Calculated properties

| Crystal | Symmetry | Case | Method | Remark | Indium-115 quadrupole coupling constant eQV_zz/h [MHz] | Integrated spin magnetization in the atom's Voronoi volume [electrons] |
|---|---|---|---|---|---|---|
| bixbyite In2O3 | Ia-3 | Zr on In's site next to interstitial F, charge +1, spin 1/2, on the In site with 6 O at a mean 2.19 Å, about C1 symmetry, nucleus: In with 6 O at 2.11 to 2.22 Å, 4.67 Å from the atom with the most spin | PBEsol on HSE06 geometries | a lower, rearranged state exists | -102 | 0.001 |